Computed values

With r2SCAN+rVV10, we obtain for the reaction H* + H* → H2(g) (recombinative desorption) at two bonded surface atoms (Al-H and As-H) on otherwise clean AlAs(110) surface (simulation cell of area 1.36 nm²) (remark: its k-points omit Γ, so the gap may be too wide) a vacuum-referenced LUMO level of the slab after the step and desorption of any gaseous product of -3.96 eV.
Calculations on the etch step (*Ge)2(*GeH)Ge• + CHF3(g) → (*Ge)2(*GeH)GeF + CHF2(g) (the dangling bond taking F from CHF3) on Ge(100)-(2×1), with one H on each dimer atom (1.28 nm² cell) with HSE06-D3(BJ)//r2SCAN+rVV10 (remark: its k-points omit Γ, so the gap may be too wide) yield an E_LUMO − E_vac of the slab (after the step, any gaseous product desorbed) of -3.67 eV.
With r2SCAN+rVV10, we obtain for the etch step (*Si)(*SiH)2Si• + IF5(g) → (*Si)(*SiH)2SiF + IF4(g) (the dangling bond taking F from IF5) on (110) surface of silicon with every outermost atom terminated by a single hydrogen atom (in-plane cell area of 1.25 nm²) (remark: its k-points omit Γ, so the gap may be too wide) an E_LUMO − E_vac of the slab (after the step, any gaseous product desorbed) of -3.37 eV.
With HSE06-D3(BJ)//r2SCAN+rVV10, we obtain for the reaction O-WF3(OH)2* + H2O → O-WF2(OH)3* + HF (co-reactant's ligand exchange; following O-H* + WF6 → O-WF5* + HF and then O-WF5* + H2O → O-WF4(OH)* + HF and then O-WF4(OH)* + H2O → O-WF3(OH)2* + HF; the grafted W is bonded to one O of the surface) on (101) surface of α-cristobalite SiO₂ with 4.9 Q³ silanols per nm² (simulation cell of area 1.63 nm²) a vacuum-referenced LUMO level of the slab after the step and desorption of any gaseous product of -3.75 eV.
Calculations on the etch step (*C)2(*CH)CH + HF(g) → (*C)2(*CH)CF + H2(g) (HF replacing H) on dimer-reconstructed diamond(100)-(2×1) capped with one H per dimer atom (in-plane cell area of 1.01 nm²) with HSE06-D3(BJ)//r2SCAN+rVV10 (remark: its k-points omit Γ, so the gap may be too wide) yield an E_LUMO − E_vac of the slab (after the step, any gaseous product desorbed) of -0.82 eV.